Computed values

With HSE06@PBE, we obtain for the (11-20) facet of RbLuOS (R3m, No. 160) (thickness t = 5.5 Å) an ionization potential of 5.0 eV. With r2SCAN meta-GGA, we obtain for the (11-20) surface of Hg2SeTe (P3m1) (6.6 Å film) a conduction band minimum below the vacuum level of 4.1 eV. With DFT-LDA, we obtain for bismuth incorporated on the titanium sublattice (Bi_Ti) in a sheet of ZrTiP₂Cl₂ (1 out of 6) a total magnetization of the cell of 0.992 μB and a largest on-site spin moment of 0.143 μB. Calculations on Ca₃CdC₄O₁₂ (P-1, No. 2) with MACE-MPA-0 (machine-learned potential) yield a Debye temperature from elastic constants of 444.9 K. With DFT (PBE), we obtain for the (101) facet of tetrataenite (NiFe) (thickness t = 12.3 Å) an average nearest-neighbor distance of 2.486 Å, a slab thickness between the outermost nuclei of 10.23 Å and a closest atom–atom distance of 2.475 Å. Calculations on the (010) facet of SnSiO₄ (P2₁2₁2, No. 18) (thickness t = 7.4 Å) with r2SCAN meta-GGA yield an average nearest-neighbor distance of 1.743 Å, a slab thickness between the outermost nuclei of 6.854 Å and a closest atom–atom distance of 1.626 Å. Calculations on BaSr (Pm-3m, No. 221) with DFT (PBEsol) yield a volume per atom of 55 Å^3/atom. With DFT (PBE), we obtain for the (10-10) facet of RuCo (P-3m1, No. 164) (thickness t = 6.9 Å) a net magnetization of 0.8 Bohr magnetons per atom. Calculations on TaNbP₂ (Pc, No. 7) with DFT (PBEsol) yield a lattice parameter a of 4.688 Å, a lattice parameter b of 4.688 Å, a c lattice constant of 6.110 Å, a ρ of 8.993 g/cm³, an average nearest-neighbor distance of 2.513 Å and a β (conventional cell) of 112.6 degrees. With DFT (PBE), we obtain for a neutral vacancy on the beryllium sublattice (V_Be) in Be₄CuCd (F-43m, No. 216) (24-atom host supercell) (remark: doubtful) a DOS within ~0.4 eV of EF of 0.145 states/eV per atom. Calculations on a neutral vacancy on the aluminum sublattice (V_Al) (site 1 of 2) in rhombohedral Al₄C₃ (R-3m, No. 166) (28-atom host supercell) with DFT-LDA (remark: doubtful) yield a total magnetization of the cell of 0.008 μB and a largest on-site spin moment of 0.001 μB. Calculations on a 2D sheet of ZrSnS₄ (P2/m, No. 10) (layer number N = 1) with rev-vdW-DF2 (remark: doubtful: the gap is so narrow that the bands may be inverted) yield an orientationally averaged effective hole mass (harmonic average) of 0.333 m_e. Calculations on Cs₂ZnS₂O₆ (R-3m, No. 166) with PW91 yield a volume per atom of 18 Å^3/atom. With HSEsol, we obtain for TiGeSi₂N₄O₂ (P1, No. 1) (remark: doubtful: it includes the strain energy of another functional's geometry) an enthalpy of mixing ΔH_mix from the Cc end members GeSiN₂O and TiSiN₂O of 9.726 meV atom⁻¹. With DFT (PBEsol), we obtain for the (110) facet of MnNiAlSi (F-43m, No. 216) (thickness t = 8.0 Å) a DOS within ~0.2 eV of EF of 0.419 states/eV per atom, an electron spin polarization in an energy window around EF of 1.85 % and a largest on-site spin moment of 3.092 μB. With r2SCAN+D4, we obtain for the (11-20) facet of CdZnSe₂ (P3m1, No. 156) (thickness t = 6.1 Å) (remark: doubtful: it includes the strain energy of another functional's geometry) a surface energy per unit area of 0.4 J m-2.